With r²SCAN, we obtain for MnFe2Co (space group I4/mmm, No. 139) a volume of 11.7 Å3/atom.
With r²SCAN, we obtain for the (120) surface of Dy2Au3Ga5 (space group Ibam) a surface energy per unit area of 1.03 J m-2.
With r2SCAN+rVV10, we obtain for LiSn2As3 (space group Cc, No. 9) a calculated smallest valence-to-conduction band separation at the same k-point of 0.61 eV.
Calculations on the (0001) surface of ilmenite-type MnSnO3 (space group R-3) with r2SCAN+U+rVV10 yield a surface energy per unit area of 0.95 J m-2.